- atomic P adsorbate/Ru(101̄5) system: optB88-vdW//rev-vdW-DF2 (remark: the same calculation in rev-vdW-DF2 missed its lab check) formation energy (against PH3(g) and H2(g)) -2.83 eV
- CH₃C(CH)O_ads on molybdenum (321): rev-vdW-DF2 (remark: this method missed its lab check) formation energy (against CH4(g), H2O(g) and H2(g)) 1.04 eV
- Cl_i in a-InGaZnO₄ (quench rate 3 K/ps), mean over sites, EF = E_CBM, vs. ½Cl₂: HISS (remark: a learned potential made the glass; not checked against measurements) formation energy (charge -1) -1.05 eV
- CH₂C(O)CHCO_ads on rhodium (111): r2SCAN+rVV10//rev-vdW-DF2 (remark: the same calculation in rev-vdW-DF2 missed its lab check; the slab's lower magnetic state isn't used) formation energy (against CH4(g), H2O(g) and H2(g)) 4.57 eV